Computed values

Task: estimate the LDA result for the (100) facet of Ga$_{2}$Al$_{3}$AsSb$_{4}$ (space group Imm2) (8.7 Å thin film).
Answer: ionization potential 4.8 eV